First-principles data

amorphous In-Ga-Zn-O (In:Ga:Zn = 5:1:6), In atom (bonded to 4 O; to 5 O without the defect; 2.48 Å from the defect) at an O vacancy holding one H (charge +1; as H on metal; the missing O was bonded to 2 In and 1 Ga; nearest metals Ga at 1.8 Å, In at 2.5 Å, In at 2.5 Å, Zn at 3.2 Å and In at 3.6 Å) by LAK on r2SCAN geometries (remark: such values missed their lab check, which had only other elements; a learned potential made the glass) → ¹¹⁵In NMR quadrupolar coupling parameter C_Q -371 MHz
amorphous ternary oxide containing indium and zinc in a mole ratio of 2 to 1, In atom (bonded to 5 O; to 6 O without the defect; 2.43 Å from the defect) at an O vacancy with one H 2.5 Å away (charge -1; as H on metal; the missing O was bonded to 4 In; the metals nearest to the vacant site are In at 1.6 Å, In at 1.9 Å, In at 2.4 Å, In at 2.6 Å and Zn at 3.6 Å) by LAK on r2SCAN geometries (remark: such values missed their lab check, which had only other elements; a learned potential made the glass; it may ionize in a larger cell; metals trap two of the electrons, and in HSE06 such forms are almost never as stable as charge +1) → ¹¹⁵In NMR quadrupolar coupling parameter C_Q -58 MHz
amorphous In-Ga oxide (In:Ga = 3:1), In atom (bonded to 5 O; 3.64 Å from the defect) at interstitial H (charge +1; as a hydroxyl; nearest metals Ga at 2.2 Å, In at 2.6 Å, In at 2.6 Å, In at 2.7 Å and In at 2.7 Å) by r2SCAN (remark: such values missed their lab check, which had only other elements; a learned potential made the glass) → ¹¹⁵In NMR quadrupolar coupling parameter C_Q 137 MHz, quadrupole asymmetry parameter η 0.81
amorphous ternary oxide containing indium and zinc in a mole ratio of 1 to 1, In atom (bonded to 6 O; 2.50 Å from the defect) at interstitial H (charge -1; as a hydroxyl; nearest metals In at 2.5 Å, In at 2.5 Å, In at 2.7 Å, Zn at 2.8 Å and In at 2.9 Å) by HSE06 on r2SCAN geometries (remark: such values missed their lab check, which had only other elements; a learned potential made the glass; it may ionize in a larger cell; metals trap two of the electrons, and in HSE06 such forms are almost never as stable as charge +1) → ¹¹⁵In NMR quadrupolar coupling parameter C_Q 144 MHz